DFT results

Calculations on POF<sub>3</sub>(ads) → PF<sub>3</sub>(ads) + O(ads) on the Ru(0001) surface with harmonic transition-state theory on r2SCAN+rVV10//rev-vdW-DF2 (remark: the same calculation in rev-vdW-DF2 missed its lab check on barriers) yield a log₁₀ of the forward rate constant k<sub>f</sub> (s⁻¹) at 200 °C of 12.5, a log₁₀ of the forward rate constant k<sub>f</sub> (s⁻¹) at 300 °C of 12.5, a log₁₀ of the forward rate constant k<sub>f</sub> (s⁻¹) at 400 °C of 12.5, a log10 k<sub>b</sub> (s⁻¹ per site, unit coverages) at 300 °C of 1.4 and a log10 of the reactive sticking coefficient at 300 °C of 0.0.